formula, space group, system, functional, remark, result
Ni13Ga9, C2/m, "r2SCAN structure, axes b < c < a", LAK + Boltzmann transport with a constant relaxation time, the same calculation in r2SCAN missed its lab check on Hall coefficients for a constant mean free path, ordinary weak-field Hall coefficient at 295 K (negative if electron-like) (averaged over directions) 0.143 ×10⁻¹⁰ m³/C
NiWP, No. 189, after r2SCAN structural relaxation, PBEsol + Boltzmann transport with a constant relaxation time, the same calculation in r2SCAN missed its lab check on Hall coefficients for a constant mean free path, ordinary weak-field Hall coefficient at 295 K (negative if electron-like) (field along a) -8.99 ×10⁻¹⁰ m³/C; ordinary weak-field Hall coefficient at 295 K (negative if electron-like) (field along c) -9.70 ×10⁻¹⁰ m³/C; ordinary weak-field Hall coefficient at 295 K (negative if electron-like) (averaged over directions) -9.23 ×10⁻¹⁰ m³/C